Computed values

Pb₄S₂SeTe (Pm, no. 6), neutral missing tellurium atom (V_Te), 32-atom cell by DFT (LDA) -> calculated highest occupied to lowest unoccupied eigenvalue gap 0.000 eV